DFT results

formula; symmetry; case; method; remark; specific surface energy [J/m²]
rhombohedral Mg7TeI12; #148; (31-42) surface; r2SCAN+rVV10; -; 0.26
triclinic Na8GaAl4HSi6BO26F; #1; (001) surface; r²SCAN; perhaps lowered by a distortion; 1.54
cubic ZrRuTe; #216; (100) surface; r²SCAN; -; 1.63
rhombohedral SrCa3Zr16C12N8; #166; (01-15) surface; r²SCAN; -; 1.38
CsNaSiAs2; Fddd; (001) surface; r²SCAN; may be polar; 0.57
cubic Cu6GeMoS8; #216; (110) surface; r²SCAN; -; 0.55
tetragonal K3ZnH5; #140; (112) surface; r²SCAN; perhaps lowered by a distortion; 0.30
tetragonal PtHg2; #123; (111) surface; r²SCAN; -; 0.71
MgS2; Pa-3; (100) surface; r²SCAN; -; 0.48
Zr3Nb2Ga3C; P63/mcm; (0001) surface; r²SCAN; -; 2.19
SO3; I-42d; (110) surface; r²SCAN; -; 0.02
BaTiW29Al4Ge2B32; Cmmm; (001) surface; r²SCAN; -; 0.86
hexagonal Ag3CdAl2; #187; (10-11) surface; r²SCAN; -; 0.86
ZnBeSe2; Pm; (100) surface; r²SCAN; -; 0.39
orthorhombic LaCu3; #71; (110) surface; r2SCAN+rVV10; -; 1.35
monoclinic Cs12(HF)(SH)6(SeH)4Te; #6; (021) surface; r2SCAN+rVV10; -; 0.27
Cu2NiSi; F-43m; (110) surface, no spin; r²SCAN; -; 1.50
orthorhombic SrCu2GeSe4; #40; (011) surface; r²SCAN; may be polar; 0.47
NbOsBe2; Fm-3m; (111) surface; r²SCAN; -; 2.05
orthorhombic AgCr2F7; #74; (110) surface; r²SCAN; -; 0.78
monoclinic Y2CdGa3Ge; #11; (11-3) surface; r²SCAN; -; 0.83
monoclinic ZnBe4Se5; #4; (10-1) surface; r2SCAN+rVV10; -; 0.68
tetragonal NaAc2O2; #139; (001) surface; r2SCAN+rVV10; -; 0.34
orthorhombic Al2TeO6; #60; (021) surface; r²SCAN; -; 1.57
tetragonal La4Al3O10; #139; (001) surface; r²SCAN; -; 0.94
triclinic BaSrC3; #2; (001) surface; r2SCAN+rVV10; -; 0.81
CdTiO3; Pnma; (100) surface; r²SCAN; -; 1.01
monoclinic Ti3V2N6; #11; (001) surface; r²SCAN; -; 0.04
tetragonal FePd3; #123; (001) surface; r²SCAN; -; 1.60
Ac2IrN3; Immm; (101) surface; r2SCAN+rVV10; -; 1.60
LuScN2; R-3m; (10-14) surface; r²SCAN; -; 1.32
orthorhombic MnNi3Al4; #65; (041) surface; r²SCAN; -; 1.69